We ran r²SCAN+rVV10 on a hexagonal magnesium(10-10)/orthorhombic Y3Ge5(010) junction and found that its work of interfacial separation is 1.45 J m⁻², its shortest distance across the interface is 2.57 Å and its contact potential difference Φ(Mg) − Φ(Y3Ge5) is 0.0460 eV.
We ran r²SCAN+rVV10 on Pnma Sb2S3(101) on P4/nmm Bi2OS2(001) and found that its work of interfacial separation is 0.291 J m⁻², its shortest distance across the interface is 3.22 Å and its interfacial dipole is 0.00148 eV.
When a trigonal thulium oxysulfide (01-11)/monoclinic bismuth oxide (010) junction is calculated with r²SCAN+rVV10, the work of interfacial separation is 0.636 J m⁻², the shortest distance across the interface is 2.26 Å and the interfacial dipole is 0.625 eV.
We ran r²SCAN+rVV10 with HSE06 band edges on trigonal SrZn2P2(0001) covered by fcc copper(110) (remark: this method failed a lab check: a barrier's change between two metals on one substrate) and found that its φBn is 0.649 eV and its φBp is 0.796 eV.
When a fcc gold(111)/monoclinic lanthanum disilicate (001) junction is calculated with r²SCAN+rVV10, the shortest distance across the interface is 2.28 Å and the interfacial dipole is 0.184 eV.
We ran r²SCAN+rVV10 on a cubic argon(110)/columbite calcium metaniobate (100) junction, coincidence cell 4 and found that its work of interfacial separation is 0.155 J m⁻², its shortest distance across the interface is 3.06 Å and its interfacial dipole is 0.260 eV.
We ran r²SCAN+rVV10 on monolayer WSe2 on CoSi2(111) and found that its work of adhesion W_adh for rigid separation is 0.378 J m⁻², its interlayer distance is 3.20 Å, its WF of the contact is 5.28 eV and its VL shift on addition of the two-dimensional layer is -0.322 eV.
We ran r²SCAN on amorphous zirconia with a WSi3 overlayer (remark: a learned potential made the glass; this method failed a lab check: effective work function on HfO₂) and found that its WF_eff is 3.94 eV.
When a MoSTe/BiITe heterobilayer is calculated with r²SCAN+rVV10 with HSE06 band edges, the CBO (MoSTe − BiITe) is 1.30 eV.
We ran r²SCAN on Ti2NbB4 (Immm, orthorhombic) and found that its heat of formation is -0.95 eV per atom.
When perovskite-type rubidium tantalate is calculated with r²SCAN, the density is 7.96 g/cm3, the energy relative to competing phases is 24 meV per atom and the cohesive energy is 6.28 eV per atom.
We ran r²SCAN with HSE06 band edges on amorphous silica with a CoPd overlayer (remark: a learned potential made the glass; doubtful) and found that its φBp is 4.61 eV.
When Pr2BiO2 (I4/mmm, tetragonal) is calculated with r²SCAN, the shear modulus is 32 GPa and the Young's modulus (Y) is 84 GPa.
We ran r²SCAN+rVV10 on a cubic cadmium fluoride (111)/titanium dioxide (110) [P4_2/mnm] junction, coincidence cell 2 and found that its work of interfacial separation is 1.07 J m⁻², its shortest distance across the interface is 1.97 Å and its interfacial dipole is -0.0195 eV.
We ran r²SCAN+rVV10 with HSE06 band edges on orthorhombic zinc orthostannate (001) [spinel (100)] covered by cubic LaZn(110) (remark: this method failed a lab check: a barrier's change between two metals on one substrate) and found that its φBn is -0.501 eV and its φBp is 3.32 eV.
When a tetragonal Hf3Ge2(111)/hexagonal aluminum nitride (10-10) junction is calculated with r²SCAN+rVV10 (remark: this method failed a lab check: work of separation), the work of interfacial separation is 2.77 J m⁻².